DFT results

When the surface reaction HCOOH(ads) + F(ads) → HCOO(ads) + HF(ads) on Pt(111) is calculated with rev-vdW-DF2, the O-H distance in the transition state (breaking bond) is 1.38 Å, the H-F distance in the transition state (forming bond) is 1.03 Å, the magnitude of the transition state's imaginary frequency (rigid slab) is 61 cm-1 and the net Bader charge on the adsorbate in the transition state is -0.53 e.
When the reaction hfac* + CH3OH* → Hhfac* + CH3O* on Ir(100) (Hhfac: hexafluoroacetylacetone (enol), hfac: hexafluoroacetylacetonate) is calculated with rev-vdW-DF2, the O-H distance in the transition state (breaking bond) is 1.21 Å, the O-H distance in the transition state (forming bond) is 1.27 Å, the magnitude of the transition state's imaginary frequency (rigid slab) is 934 cm-1, the net Bader charge on the adsorbate in the transition state is -1.24 e and the zero-point correction to the forward barrier is -0.14 eV.